When P21/c Bi2O3(010) on R-3m CuAlO2(01-12) is calculated with r2SCAN+rVV10 with HSE06 band edges (remark: this method missed its lab check), the conduction band offset E$_{c}$(Bi$_{2}$O$_{3}$) − E$_{c}$(CuAlO$_{2}$) is -0.95 eV. We ran r2SCAN+rVV10 on ML TiS$_{3}$/1T-TaS$_{2}$ and found that its vacuum level shift on adding the 2D layer is -0.073 eV. We ran r2SCAN+rVV10 with HSE06 band edges on Fm-3m CaO(100) on I-4 Cu2ZnSnS4(001) and found that its valence band offset E$_{v}$(CaO) − E$_{v}$(Cu$_{2}$ZnSnS$_{4}$) is -1.78 eV and its conduction band offset E$_{c}$(CaO) − E$_{c}$(Cu$_{2}$ZnSnS$_{4}$) is 2.20 eV. When tetragonal MgFeRh$_{2}$ [No. 123] is calculated with r2SCAN + spin-orbit coupling, the magnetocrystalline anisotropy constant is -0.43 MJ/m³ and the MCA energy is -0.15 meV per magnetic atom. When tetragonal Zr$_{2}$FeRu$_{5}$B$_{2}$ [No. 127] is calculated with r2SCAN + spin-orbit coupling, the local orbital moment on Fe for spin quantisation along the a axis is 0.058 μ_B. When hexagonal Ba$_{3}$Sr$_{3}$Ag$_{2}$In [No. 189] is calculated with r2SCAN, the principal EFG component V$_{zz}$ at the Ba site is 2.11 ×10²¹ V/m², the EFG asymmetry parameter η at the Ba site is 0.68, the Ba NQCC (absolute value) is 12.1 MHz, the maximum barium nuclear quadrupole resonance (NQR) frequency is 6.48 MHz, the principal EFG component V$_{zz}$ at the Sr site is 1.79 ×10²¹ V/m² and the EFG asymmetry parameter η at the Sr site is 0.37. We ran HSE06 on the nitrogen–strontium complex (NO–SrZr) in monoclinic ZrO$_{2}$ [No. 14] and found that its E$_{b}$ for N$_\text{O}$[4+] + Sr$_\text{Zr}$[-] -> (N$_\text{O}$–Sr$_\text{Zr}$)[3+] (> 0 is attractive) is 2.56 eV, its E$_{b}$ for N$_\text{O}$[4+] + Sr$_\text{Zr}$[2-] -> (N$_\text{O}$–Sr$_\text{Zr}$)[2+] (> 0 is attractive) is 2.37 eV, its E$_{b}$ for N$_\text{O}$[+] + Sr$_\text{Zr}$[2-] -> (N$_\text{O}$–Sr$_\text{Zr}$)[-] (> 0 is attractive) is 0.98 eV and its E$_{b}$ for N$_\text{O}$[-] + Sr$_\text{Zr}$[2-] -> (N$_\text{O}$–Sr$_\text{Zr}$)[3-] (> 0 is attractive) is -0.67 eV. When sulfur incorporated on the oxygen sublattice (SO) in B8 BaO (Δμ at the growth limit of lowest defect ΔH$_{f}$) is calculated with r2SCAN with HSE06 band edges, the energy of defect formation with the Fermi level at the gap centre is 1.34 eV. When Ir3ErB2 [P6/mmm] is calculated with HSE06, the relaxation-time-normalized electrical conductivity of the undoped crystal parallel to the a axis at 300 K is 250 ×10¹⁸ per Ω m s, the relaxation-time-normalized electrical conductivity of the undoped crystal parallel to the a axis at 600 K is 250 ×10¹⁸ per Ω m s, the relaxation-time-normalized electrical conductivity of the undoped crystal parallel to the a axis at 900 K is 240 ×10¹⁸ per Ω m s, the σ$_{c}$/τ (undoped, 300 K) is 570 ×10¹⁸ per Ω m s, the σ$_{c}$/τ (undoped, 600 K) is 570 ×10¹⁸ per Ω m s and the σ$_{c}$/τ (undoped, 900 K) is 590 ×10¹⁸ per Ω m s. We ran r2SCAN+rVV10 on monoclinic Ba$_{2}$AsTe$_{4}$ [No. 11] and found that its C15 is -1.2 GPa. When F on O's site in SmOF [R-3m] (in the growth that favours it most) is calculated with r2SCAN with HSE06 band edges, the energy of defect formation with the Fermi level at the gap centre is -1.60 eV. When tetragonal LaScAu [No. 129] is calculated with r2SCAN, the principal EFG component V$_{zz}$ at the La site is 0.26 ×10²¹ V/m², the La NQCC (absolute value) is 1.29 MHz and the maximum lanthanum nuclear quadrupole resonance (NQR) frequency is 0.277 MHz. When Hg4SiSe6 [Cc] is calculated with r2SCAN+rVV10, the EFG asymmetry parameter η at the Si site is 0.16. We ran r2SCAN on a neutral Nb vacancy in Nb3Al2C [P4132] (Nb-rich) and found that its E$_{f}$ is 4.02 eV. We ran r2SCAN with HSE06 band edges on niobium incorporated on the tin sublattice (NbSn) in trigonal AlSnSbO$_{6}$ [No. 163] (Δμ at the growth limit of lowest defect ΔH$_{f}$) (remark: further charges may be stable) and found that its energy of formation for net charge +1 with the electron chemical potential at the VBM is -2.42 eV and its energy of formation for net charge 0 with the electron chemical potential at the VBM is 0.76 eV. When Fe2Co5 [P-1] is calculated with r2SCAN + spin-orbit coupling, the μ$_{orb}$ of Fe (spins ∥ [1 0.10 0.12]) is 0.052 μ_B and the μ$_{orb}$ of Fe (spins ∥ [0.04 1 0.33]) is 0.052 μ_B. When monoclinic C$_{10}$H$_{8}$Cl$_{2}$HgN$_{2}$S$_{2}$ [No. 15] is calculated with r2SCAN+rVV10, the EFG asymmetry parameter η at the N site is 0.18, the principal EFG component V$_{zz}$ at the Hg site is -32.0 ×10²¹ V/m² and the EFG asymmetry parameter η at the Hg site is 0.19. We ran GW (G0W0 from r2SCAN) on monoclinic Ag$_{4}$CdGe$_{2}$S$_{7}$ [No. 9] and found that its theoretical electronic band gap is 2.15 eV. We ran r2SCAN on orthorhombic Y$_{2}$RhIrGa [No. 44] and found that its Ir NQCC (absolute value) is 682 MHz and its maximum iridium nuclear quadrupole resonance (NQR) frequency is 382 MHz. When trigonal Ba$_{6}$Rh$_{2}$Pd [No. 162] is calculated with r2SCAN, the principal EFG component V$_{zz}$ at the Ba site is 6.32 ×10²¹ V/m², the EFG asymmetry parameter η at the Ba site is 0.98, the Ba NQCC (absolute value) is 36.1 MHz, the maximum barium nuclear quadrupole resonance (NQR) frequency is 20.7 MHz, the principal EFG component V$_{zz}$ at the Rh site is -1.69 ×10²¹ V/m² and the EFG asymmetry parameter η at the Rh site is 0.03. When monoclinic HgGeI$_{4}$ [No. 12] is calculated with r2SCAN+rVV10, the principal EFG component V$_{zz}$ at the Hg site is 1.51 ×10²¹ V/m², the EFG asymmetry parameter η at the Hg site is 0.38, the Hg NQCC (absolute value) is 14.2 MHz and the maximum mercury nuclear quadrupole resonance (NQR) frequency is 7.25 MHz. When rhombohedral BaPdAuZn [No. 160] is calculated with r2SCAN, the principal EFG component V$_{zz}$ at the Au site is 24.0 ×10²¹ V/m², the EFG asymmetry parameter η at the Au site is 0.00, the Au NQCC (absolute value) is 317 MHz and the maximum gold nuclear quadrupole resonance (NQR) frequency is 159 MHz. When monoclinic Y$_{4}$Pt$_{2}$Ga$_{5}$ [No. 10] is calculated with r2SCAN, the principal EFG component V$_{zz}$ at the Pt site is 40.2 ×10²¹ V/m² and the EFG asymmetry parameter η at the Pt site is 0.22. When trigonal Li$_{2}$CeP$_{2}$ [No. 164] is calculated with HSE06 + spin-orbit coupling (remark: The electrons are so heavy that they may hop rather than move in bands, which the calculation assumes), the thermoelectric power of the undoped crystal at 900 K with density-of-states scattering is 774 uV/K.